First-principles data

Formula & Space group & System & measured & Theory & Remark & Result \\
\hline
antifluorite Rb2O & Fm-3m & - & - & hybrid DFT (HSE06) & - & theoretical band gap 2.76 eV \\
YGe₃ & #63 & - & - & anisotropic Eliashberg theory in PBEsol & - & superconducting temperature by anisotropic Eliashberg theory 2.2 K \\
BaCo₂Ga₉ & #191 & - & - & DFT (r2SCAN) & - & volume 17.5 Å³ per atom \\
FeCuBe₂ & #123 & - & - & DFT (r2SCAN) & - & largest atomic moment 2.35 μB; magnetisation 0.00 T; size of the spin polarisation at Fermi level 0.0 %; lead of parallel spins over the best other order -13.7 meV per magnetic atom \\
Ir₅Zn₂SiB₂ & #127 & - & - & DFT (r2SCAN) & - & volume 12.4 Å³ per atom \\
Zr₃Si₂ & #127 & - & density 5.9 g/cm³ (tetragonal, theoretical density) & DFT (PBEsol) & - & density 6.02 g/cm³; states at Fermi level 0.81 per eV per atom \\
BaCaP & Pnma & - & - & DFT (r2SCAN) & - & volume 29.8 Å³ per atom \\
ordered Mg₀.₄Hg₀.₄Cd₀.₂Pd & #123 & - & - & a learned potential, Reuss's bound at 300 K, on a structure that the potential relaxed and DFT didn't & - & Reuss bulk modulus at 300 K by a learned potential 117.3 GPa \\
cotunnite-type SrCl₂ & - & gap: HSE06, wavelength: 589, thickness: 500 & SrCl2 (fluorite, Fm-3m): electronic permittivity 2.7 (80 K) & r2SCAN+rVV10 with independent particles and HSE06's gap & - & electronic permittivity by independent particles 3.12 \\
K₂CaRhSi & #129 & compare: mixture & - & RPBE & - & band gap in RPBE 0.00 eV \\
CaSmCuCoO₆ & #146 & - & - & DFT (r2SCAN) & - & volume 10.6 Å³ per atom \\
Be3As2 & I-42d & - & - & an independent-particle absorption spectrum (r2SCAN+rVV10, shifted to HSE06's gap) & - & photon energy at which absorption reaches 1 per μm 2.48 eV; electronic permittivity by independent particles 9.90; spread of the onset of absorption between polarisations 0.19 eV; theoretical height of the onset of absorption above the band gap 1.36 eV \\
Y₂InGe₂ & #127 & - & - & DFT (r2SCAN) & - & energy of formation -0.81 eV per atom \\
SrPtAl & #62 & - & - & DFT (r2SCAN) & - & density 7.55 g/cm³; energy above competing phases 56 meV/atom; cohesive energy 4.58 eV/atom; states at Fermi level 0.49 per eV per atom \\
CdCl2 & R-3m & - & - & DFT (r2SCAN) & - & electronic permittivity 3.28 \\
Mg₂AlB₆ & #191 & - & - & DFT (r2SCAN) & - & width of the hyperbolic range of photon energy 0.00 eV; chroma C* 4; lightness L* 70; redness a* 1; yellowness b* 4; least plasma energy over polarisations 5.75 eV \\
Sc3Ti2N5 & R-3m & - & - & DFT (r2SCAN) & - & width of the clear window above the lowest plasmon 0.00 eV; width of the hyperbolic range of photon energy 0.00 eV; chroma C* 2; lightness L* 50; redness a* 1; yellowness b* -2 \\
Mg2Pd5Zn3 & Cmmm & - & - & DFT (r2SCAN) & - & volume 14.5 Å³ per atom \\
CaF2-type PtGa₂ & - & - & - & DFT (r2SCAN) & - & density 10.61 g/cm³; states at Fermi level 0.36 per eV per atom \\
La₃AgGeSe₇ & #173 & - & - & DFT (r2SCAN) & without LO-TO splitting & top optical phonon 298 cm⁻¹ \\
Sc₂NCl₂ & #166 & - & - & r2SCAN+rVV10 & - & volume 17.0 Å³ per atom \\
NaSnSb & #186 & - & - & r2SCAN+rVV10 & - & energy of formation -0.26 eV per atom \\
tetragonal YSi₂ & - & - & - & DFT (PBEsol) & - & energy of formation -0.63 eV per atom \\
rutile ZnF2 & P42/mnm & no spin & ZnF2 (P42/mnm): formation enthalpy -764.4 kJ/mol, or -2.641 eV/atom (298 K, fluorine bomb calorimetry) & DFT (r2SCAN) & - & energy of formation -2.59 eV per atom \\
CaZnAl3 & I4mm & - & - & DFT (r2SCAN) & - & volume 19.7 Å³ per atom \\
Ba₂HfSnO₆ & #225 & window: 700 1400 & - & DFT (PBEsol) & - & strongest Raman line between 700 and 1400 cm⁻¹ 777 cm⁻¹; scattering efficiency of the strongest Raman line between 700 and 1400 cm⁻¹ 59.3 10⁻⁹ per cm and steradian; scattering efficiency of all the Raman lines between 700 and 1400 cm⁻¹, longitudinal ones aside 59.3 10⁻⁹ per cm and steradian; share of the strongest Raman line between 700 and 1400 cm⁻¹ in the spectrum's area 47 %; highest vibration at Γ, without the longitudinal shift 777 cm⁻¹ \\
Sc₂Fe₃Si₅ & #128 & - & - & DFT (r2SCAN) & - & volume 13.3 Å³ per atom \\
defect chalcopyrite ZnGa₂Se₄ & #82 & - & - & DFT (r2SCAN) & - & energy of formation -0.77 eV per atom \\
Ba₂PtH₂O₂ & #139 & - & - & DFT (r2SCAN) & - & density 8.07 g/cm³; energy above competing phases 133 meV/atom; cohesive energy 4.46 eV/atom; states at Fermi level 0.08 per eV per atom \\
Mg₃Si₆P₈ & #212 & - & - & r2SCAN, of the electrons alone, at long wavelengths & - & birefringence 0.000; refractive index 2.864 \\
BaAl₂SeI₆ & #1 & - & - & r2SCAN+rVV10 & - & theoretical band gap 3.66 eV \\
Nb₂C & #164 & - & - & r2SCAN, from the optical spectrum & - & plasma energy of the free electrons 3.17 eV \\